Calculated properties

Within r2SCAN+U, Sr2FeHfO6 (P4/mmm) is found to have an E_f of -2.9 eV atom⁻¹. Within r2SCAN, monoclinic Ge2Ir (C2/m, #12) is found to have an E_f of -0.2 eV atom⁻¹. Within r2SCAN+rVV10, monoclinic C2H5K2NO5S2 (P2_1/c, #14) is found to have an E_f of -1.1 eV atom⁻¹. rhombohedral BaO8P2Pd (R-3, #148) was studied in r2SCAN, where its E_f equals -2.2 eV atom⁻¹. tetragonal PdPt6Sb (P4/mmm, #123) was studied in r2SCAN, where its E_f equals -0.1 eV atom⁻¹. Within r2SCAN, orthorhombic Al8FeIr2 (Immm, #71) is found to have an E_f of -0.6 eV atom⁻¹. Within r2SCAN, orthorhombic Nb13Rh3 (Amm2, #38) is found to have an E_f of -0.2 eV atom⁻¹. tetragonal Pt2Y3 (P4/mbm, #127) was studied in r2SCAN, where its E_f equals -1.1 eV atom⁻¹. TaVNi (Imma) was studied in r2SCAN, where its E_f equals -0.2 eV atom⁻¹. Within r2SCAN+U, orthorhombic Mn2O3Ra (Immm, #71) is found to have an E_f of -2.2 eV atom⁻¹. Within r2SCAN, Ba3Cu2In9 (Immm) is found to have an E_f of -0.4 eV atom⁻¹. Ba6BiP2I3 (C2/m) was studied in r2SCAN+rVV10, where its E_f equals -1.7 eV atom⁻¹.